First-principles data

Q: What does PET-OMAD-S (machine-learned potential) give for MgGeTe3 in Pm?
A: The volume is 28.9 Å³/atom.

Q: What does GGA-PBE give for Mg6AgIn in P4/mmm?
A: The volume is 21.6 Å³/atom.